| Formula | Symmetry | Functional | Theoretical least direct gap [eV] |
|---|---|---|---|
| K2LiInAs2 | Cmce | HSE | 1.37 |
| LaLuS3 | Cmcm | r²SCAN | 1.55 |
| LiCu2VO4 | I-42m | HSE | 2.19 |
| Y3CuGeO7 | P6_3 | r²SCAN | 2.50 |